DFT results

[rev-vdW-DF2] elementary step Ta(NH₃)F₅* → Ta(NH₃)F₄* + F* on the N-terminated (101̄1) surface of ε-phase TaN: Ta-F distance in the transition state (breaking bond) = 2.99 Å, magnitude of the transition state's imaginary frequency (rigid slab) = 55 cm-1, net Bader charge on the adsorbate in the transition state = -0.80 e, zero-point correction to the forward barrier = -0.02 eV